r²SCAN run on Ba2BiAs5 [Cm] finished: mean distance from As to its 2 nearest neighbours = 2.522 Å, mean distance from Bi to its 2 nearest neighbours = 2.735 Å